Compound	Space group	Case	Functional	Remark	Result
Bi2Se2Te	R3m	sheet, 1 layer	PBEsol+D3	doubtful: it includes the strain energy of another functional's geometry	formation energy -0.2 eV/atom
InGa2As2Sb	No. 119	-	DFT-PBEsol	-	elastic constant C44 40.85 GPa; Poisson's ratio (Hill average) 0.267; Vickers hardness (empirical estimate) 4.792 GPa; longitudinal speed of sound in a polycrystal 4.258 km/s; transverse speed of sound in a polycrystal 2.400 km/s; elastic Debye temperature 266.9 K
SrO2	No. 15	(010) face, 7.6 Å thin film	HISS	-	electron affinity 1.0 eV
BaMgLa2O5	No. 71	neutral Ba vacancy (VBa), calculated in a cell of 45 atoms	r2SCAN+D3(BJ)-ATM	-	net spin moment of the cell 2 μB; largest spin moment on one atom 0.127 μB